First-principles data

Q: What does r²SCAN give for ZnSi2O5 [No. 14]?
A: The calculated density is 3.14 g cm⁻³, the E_hull (compound itself excluded from the hull) is 28 meV/atom and the cohesive energy E_c is 5.79 eV/atom.

Q: What does r²SCAN+U give for Cs2Cu3AuF11 [No. 1]?
A: The E_form is -2.04 eV/atom.

Q: What does r²SCAN+U+rVV10 give for NaNi3O6 [No. 141]?
A: The incompressibility is 142 GPa.

Q: What does r²SCAN give for NbVMn6 (111) [No. 123]?
A: The work function is 3.90 eV.